Computed values

Sc₃In₂Ga₂N₇ in R3m, #160; r²SCAN+SOC; heat of formation -0.92 eV per atom
ordered WGe₀.₇₅Si₁.₂₅ in Amm2, #38; TM; heat of formation -0.36 eV per atom